Calculated properties

La<sub>3</sub>NSe<sub>3</sub> (space group Pnma, orthorhombic) / r²SCAN and r²SCAN+rVV10 / ion-clamped dielectric constant: 7.00 / ionic dielectric constant: 12.4 / RI: 2.65 / optical birefringence: 0.016 / reflectivity below the band gap: 0.204 / electronic polarizability: 29.3 Å³ per formula unit
Sr<sub>3</sub>Fe<sub>3</sub>TaSi<sub>2</sub>O<sub>14</sub> (space group P321, trigonal) / r²SCAN+U and HSE06 / ion-clamped dielectric constant: 3.49 / ionic dielectric constant: 16.5 / RI: 1.87 / optical birefringence: 0.078 / reflectivity below the band gap: 0.092 / electronic polarizability: 33.5 Å³ per formula unit